{"formula": "VF4", "sg": "Pmna", "xc": "r2SCAN+U+rVV10", "shear modulus [GPa]": 22, "Young's modulus [GPa]": 53}
{"formula": "VW3C4", "sg": "P63mc", "xc": "GGA-PBEsol", "volume [Å³ per atom]": 9.9}
{"formula": "half-Heusler ScRhTe", "case": "(110)-oriented surface", "xc": "the study of a molecule's splitting in DFT (r2SCAN, on a path from the gas that only a learned potential relaxed)", "remark": "on (110)", "barrier to splitting gaseous H2 in r2SCAN [eV]": 0}
{"formula": "monoclinic Hf3Sn5O16", "sg": "C2, monoclinic", "xc": "r2SCAN+rVV10", "volume [Å³ per atom]": 11.9}
{"formula": "orthorhombic rubidium tribromide", "sg": "Pnma, orthorhombic", "xc": "r2SCAN+rVV10", "volume [Å³ per atom]": 34.0}
{"formula": "orthorhombic Zr8Si8Sb3AsTe4", "sg": "Cmm2, orthorhombic", "xc": "r²SCAN", "volume [Å³ per atom]": 20.4}
{"formula": "triclinic Zn16OsSi15N32", "sg": "P1, triclinic", "xc": "r2SCANh", "formation energy [eV per atom]": -0.88}
{"formula": "triclinic Sr4Sm4Ga3AlO16", "sg": "P1, triclinic", "xc": "r2SCAN, over all directions", "electron effective mass [electron masses]": 0.45}
{"formula": "Pb15Zr16O45(TeO3)", "sg": "P1", "xc": "a calculation of effective masses (r2SCAN on HSE06's structure, without spin-orbit coupling)", "mean hole mass [mₑ]": 3.72, "hole mass in the lightest direction [mₑ]": 1.77, "hole mass in the heaviest direction [mₑ]": 8.85, "density-of-states mass of the holes [mₑ]": 3.74, "holes' distance to the next band at their edge [eV]": 1.93, "holes' least distance to the next band, among the states near their edge [eV]": 1.68}
{"formula": "InClF2", "sg": "P3221", "xc": "G₀W₀@r2SCAN", "calculated band gap by G0W0 [eV]": 5.61}
{"formula": "orthorhombic Li5InO4", "sg": "Pmmn, orthorhombic", "case": "(101)-oriented surface", "xc": "r²SCAN", "adsorption energy of whole H2 in r2SCAN [eV]": -0.11}
{"formula": "orthorhombic Rb2CaSnO4", "sg": "Pbcn, orthorhombic", "case": "(100)-oriented surface", "xc": "band alignment in G0W0 (on r2SCAN's bands)", "ionisation energy by G0W0 at the most stable face [eV]": 2.82, "electron affinity by G0W0 [eV]": -2.11}
{"formula": "Y2ThO4ClF", "sg": "P-3m1", "xc": "r2SCAN+rVV10", "formation energy [eV per atom]": -3.94}
{"formula": "Hf4ZnC3Br", "sg": "P21/m", "xc": "r²SCAN", "density [g/cm³]": 10.63, "cohesive energy [eV/atom]": 6.63, "states at Fermi level [per eV per atom]": 0.20}
{"formula": "monoclinic LiGd2SiB3O10", "sg": "P2_1, monoclinic", "xc": "r²SCAN", "density [g/cm³]": 5.51, "energy above competing phases [meV/atom]": 2, "cohesive energy [eV/atom]": 6.66}
{"formula": "tetragonal NaLiF2", "sg": "P4/mmm, tetragonal", "xc": "r²SCAN", "magnetic moment [μB per atom]": 0.00}